Calculated properties

At the PET-MAD-S 1.6 (machine-learned potential) level, the Y-Rh-Au compound Y5RhAu4 (space group P4/mmm, tetragonal) shows a ΔH_f of -0.9 eV atom⁻¹.